DFT results

Q: What does r2SCAN+rVV10 give for CrMoCl6 (space group R3)?
A: The ΔEf is -1.42 eV/atom.